When the reaction O-H* + Ru(chd)(CO)3 → O-Ru(CO)3(chd·H)* (Ru(chd)(CO)3 = tricarbonyl(1,3-cyclohexadiene)ruthenium) at a full inhibitor layer of butylphosphonic acid (bound by BuPO3H2 + OH* → PC4H10O3* + H2O; 0.7 per nm²) on model SiOCH: methylated a-SiO2, 2.8 Si-CH3 nm⁻², 1.4 OH nm⁻² (1.45 nm² periodic slab, gas held at 10 Pa) is calculated with transition-state theory on HSE06-D3(BJ)//r2SCAN+rVV10 (remark: not checked against measurements; a higher saddle may lie on the way; an unconfirmed saddle; one patch of a glass that a learned potential made; the product can fall back, so it assumes a further step that takes 1 s; the slab may have a lower form; with estimated vibrations), the lg(r_net / s⁻¹) per site, competing pathways excluded, T = 150 °C is -38.2, the lg(r_net / s⁻¹) per site, competing pathways excluded, T = 250 °C is -33.9 and the lg(r_net / s⁻¹) per site, competing pathways excluded, T = 350 °C is -31.0.